{"compound": "orthorhombic In₂AlN₃", "space_group": "Cmc2₁", "method": "DFT-LDA", "remark": "doubtful: it includes the strain energy of another functional's geometry", "formation energy [eV per atom]": -0.84}
{"compound": "GeSi13", "space_group": "R3m", "system": "neutral Si vacancy (site 2 of 13), 42-atom cell", "method": "DFT (PBEsol)", "net spin moment of the cell [μB]": 0.093, "largest spin moment on one atom [μB]": 0.010}
{"compound": "orthorhombic BaBr₂ (001) surface", "space_group": "Pnma", "system": "19.7 Å thick", "method": "DFT (PBEsol)", "ionization energy [eV]": 6.16}
{"compound": "ZnSiO3", "space_group": "C2/m", "system": "(100) surface, 11.8 Å film", "method": "HSE06@PBE", "calculated band gap [eV]": 3.31}
{"compound": "double perovskite MgLa₂TiO₆", "method": "DFT (PBEsol)", "formation energy [eV per atom]": -3.40}
{"compound": "K10Au2AsP3", "space_group": "P3m1", "method": "DFT (PBEsol)", "volume [Å³ per atom]": 32.0}
{"compound": "trigonal Ga₄TeSe₃", "space_group": "P3m1", "method": "r2SCAN meta-GGA", "calculated widest gap near the Fermi level [eV]": 1.063, "calculated gap between filled and empty levels [eV]": 1.063}
{"compound": "L12 PdAu₃", "space_group": "Pm-3m", "method": "DFT (PBE)", "lattice constant a [Å]": 4.101, "density [g/cm³]": 16.79, "mean distance to the nearest neighbour [Å]": 2.900, "shortest distance between two atoms [Å]": 2.900}
{"compound": "BiSb₃Se₂Te₄", "system": "neutral tellurium-site vacancy (VTe) (site 1 of 4) in a sheet, 20-atom supercell", "method": "HSE06@PBE", "calculated widest gap near the Fermi level [eV]": 0.655, "calculated gap between filled and empty levels [eV]": 0.655}
{"compound": "ZrSi2", "space_group": "Fddd", "system": "neutral N interstitial, 36-atom cell", "method": "DFT (PBE)", "density of states within about 0.4 eV of the Fermi level [states/eV per atom]": 0.324}
{"compound": "β-SiC (110) surface", "system": "H-terminated 7.7 Å slab", "measured": "bulk SiC (cubic, F-43m): band gap 2.39 eV (300 K)", "method": "DFT (PBEsol)", "calculated band gap [eV]": 1.93}
{"compound": "MgLiP", "space_group": "P-62m", "system": "(10-10) surface, 22.7 Å film", "method": "RPBE", "ionization energy [eV]": 3.72}
{"compound": "Co3Fe", "space_group": "Pm-3m", "system": "(111) surface, 4.0 Å film", "method": "DFT (PBE)", "work function [eV]": 4.05}
{"compound": "hexagonal MoRu (11-20) surface", "space_group": "P-6m2", "system": "8.3 Å thick", "method": "PET-MAD-S 1.6 (machine-learned potential)", "surface energy [J/m²]": 2.84}
{"compound": "trigonal Hf₂MoSiC₄", "space_group": "P3m1", "system": "boron substitutional on carbon (BC) (next to 1 Hf and 3 Mo), 1 out of 16", "method": "DFT (PBE)", "density of states within about 0.4 eV of the Fermi level [states/eV per atom]": 0.284}
{"compound": "monoclinic In₃GaTe₂Se₂ (100) surface", "space_group": "C2", "system": "12.2 Å thick", "method": "r2SCAN meta-GGA", "remark": "doubtful: the cells may differ in a second way, such as a distortion that only some of them made, so their differences needn't come from the stated change", "surface energy [J/m²]": 0.12}